Within HSE, In on Hf's site next to La on Hf's site in monoclinic HfO2 [P21/c] (remark: the host may rearrange around In_Hf–La_Hf(0)) is found to have a complex binding energy for neutral pair from neutral constituents (positive means attraction) of 1.23 eV.
Within PBE0, the Nb–N complex (Nb_Zr–N_O) in monoclinic zirconia (remark: N_O–Nb_Zr(+5) may not be converged) is found to have a complex binding energy for N_O[4+] + Nb_Zr[1+] → (N_O–Nb_Zr)[5+] (positive means attraction) of -0.50 eV.